First-principles data

compound & symmetry & system & functional & remark & result \\
\hline
dissociation of [Ta(C$_{2}$O$_{4}$)(OH)$_{4}$]⁻ into [TaO(C$_{2}$O$_{4}$)(OH)$_{3}$]²⁻ and H⁺ in water & - & ligand, in any protonation state: oxalate & PBE0-D3(BJ)/SMD//B3LYP-D4 with no outer waters and a literature proton hydration energy & the same calculation in ωB97M-V/SMD missed its lab check; the method's mean absolute error on like measurements is 4.1 log units & dissociation constant (pKa, 25 °C) 8.8 \\
amorphous In-Ga-Zn oxide (In:Ga:Zn = 5:1:6) & - & O atom (bonded to 1 In and 3 Zn; 3.04 Å from the defect) at an O vacancy holding one H (charge -1; as H on metal; the missing O was bonded to 3 In and 1 Zn; nearest metals Zn at 1.7 Å, In at 1.9 Å, In at 2.7 Å, Zn at 3.1 Å and In at 3.2 Å) & r2SCAN meta-GGA & such values missed their lab check; a learned potential made the glass; metals trap two of the electrons, and in HSE06 such forms are almost never as stable as charge +1 & ¹⁷O quadrupole coupling constant (C_Q) -2.91 MHz; quadrupolar asymmetry 0.51 \\
amorphous mixed oxide of indium, gallium and zinc in the atomic proportions 3:2:1 & - & O atom (bonded to 2 In and 1 Ga; 2.81 Å from the defect) at an O vacancy holding one H (charge -1; as H on metal; the missing O was bonded to 1 In and 2 Ga; nearest metals Ga at 1.8 Å, In at 2.4 Å, Ga at 2.8 Å, In at 3.4 Å and Ga at 3.5 Å) & r2SCAN meta-GGA & not checked against measurements; a learned potential made the glass; it may ionize in a larger cell; metals trap two of the electrons, and in HSE06 such forms are almost never as stable as charge +1; without the cell's charged background, about 0.2 eV higher per unit of positive charge; with the core hole its sign may differ & initial-state O 1s core-level binding energy shift relative to the O average in the defect-free film -0.19 eV; initial-state chemical shift of the O 1s XPS binding energy from the same atom's defect-free value -0.04 eV \\
oxygen vacancy near the interface between HfO$_{2}$ and In-terminated InP(001) & - & 1.2 Å into the amorphous HfO2 from interface 1, the upper cation-terminated (001) face of InP against HfO2, at a site bonded to 2 Hf + 1 In & HSE06 hybrid DFT & one site in one model & net spin polarization N↑ − N↓ in charge state +2 0.00 Bohr magnetons; shortest distance between neighbouring atoms across the vacancy, In-Hf, charge state +2 3.61 Å \\
fivefold site of FeF$_{3}$(01$\bar{1}$2) & - & reaction Fe(CH3)* + F* + CH4(g) → Fe(CH3)2* + HF(g) at a top Fe atom (originally bonded to 5 F), simulation cell with a 1.33 nm² cross-section parallel to the surface & HSE06-D3(BJ)//r2SCAN+rVV10 & not checked against measurements; a state may be metastable; its electronic state is in doubt & ligand-uptake reaction energy 2.19 eV \\
Si$_{2}$H$_{6}$ on Ru/Si-terminated RuSi(110) (CsCl type) with 13.4 O/nm² precoverage & - & 0.97 nm² of surface per periodic cell & rev-vdW-DF2 & this method missed its lab check on clean surfaces; the surface itself rearranges; it may split as it lands; an adsorbate has partly split; the layer has a lower arrangement that the search missed; may include a further rebuilding of the surface; it binds differently on the clean surface & change in adsorbate binding energy from the clean surface (positive = weakened, negative = strengthened) 2.45 eV \\
an O vacancy near the interface of SiO2 on the polar faces of 4H-SiC (model 3) & - & 5.2 Å into the amorphous SiO2 from interface 2, the C face, (000-1), of 4H-SiC against SiO2, at a site bonded to 2 Si & TASK & one site in one model; shallow levels aren't counted & stable charge state in the p-type limit (E$_{F}$ at the top of the 4H-SiC valence band) 2 e; thermodynamically stable charge state with the Fermi level at the 4H-SiC CBM 0.00 e \\
H$_{2}$PO$_{4}$⁻-induced Si–N scission of Si(OSiH$_{3}$)(NH$_{2}$)$_{2}$-NHSiH$_{3}$ (SiON cluster model) in water & - & associative pathway, 3 additional explicit waters, etchant concentration 1 mol/L & LC-ωPBE-D3(BJ)/SMD//B3LYP-D4 & this method missed its lab check & complexation free energy at 25 °C (reactant complex minus separated reactants) 11.5 kJ mol⁻¹; relative Gibbs energy of TS1 (Si-O formation, 25 °C, separated reactants taken as zero) 28.0 kJ mol⁻¹; ΔG for forming the first intermediate, an adduct, from the separate reactants at 25 °C -28.1 kJ mol⁻¹; Gibbs free energy of the second transition state (H transfer) relative to the separated reactants at 25 °C -6.5 kJ mol⁻¹; G(INT2, adduct) − G(separated reactants) at 25 °C -18.8 kJ mol⁻¹; ΔG(TS3, Si–N cleavage) vs. separated reactants at 25 °C 6.6 kJ mol⁻¹ \\
aluminium arsenide (AlAs) & - & antisite Al on the As sublattice, net spin moment: 2 μB for charge +2, 3 μB for charge +1 & r2SCAN meta-GGA & one charge is never the lowest (negative U); one charge would lose its carrier to a band; such barriers missed their lab check, and real ones can be far lower & height of the crossing point above the initial-state minimum in the configuration coordinate diagram, hole capture at q = +1 0.18 eV \\
Lu-doped tetragonal (P42/nmc) HfO$_{2}$ with Lu on 6.25% of cation sites and compensating vacancies on 1.56% of O sites & - & in-plane lattice fixed to the polar phase's (111) plane at +2% biaxial strain, most stable orientation of this phase, one Hf$_{30}$Lu$_{2}$O$_{63}$ special quasirandom structure & r2SCAN+rVV10 & the tetragonal cell is distorted, and is tetragonal only on average & effective coordination number of lutetium 7.3; mean bond length around Lu 2.288 Å; effective coordination number of hafnium 6.5; mean bond length around Hf 2.132 Å; effective coordination number of oxygen 3.4; mean bond length around O 2.141 Å \\
fluorinated m-HfO$_{2}$(001) with 7.6 bridging F/nm² & - & C atom (bonded to H, 2 C and Hf; one of 5 alike) of intact adsorbed HfCp(NMe2)3, θ = 0.95 nm⁻² & PBEsol ΔSCF on r2SCAN+rVV10 geometries & not checked against measurements; one of several forms of this termination; the surface is metastable, as it has a lower form & BE(C 1s) − BE(C 1s of C bonded to H, 2 C and Hf in gaseous HfCp(NMe2)3) 0.12 eV \\
4H-SiC & P63mc & B on Si's site next to Mg on Si's site, 4H polytype, charge -2, C1 symmetry, local vibrational mode: the highest of 3, mostly of atoms other than the defect's B, in a phonon gap & RPBE at r2SCAN's lattice & its lab check passed, but had no case like this & harmonic wavenumber 710 cm⁻¹ \\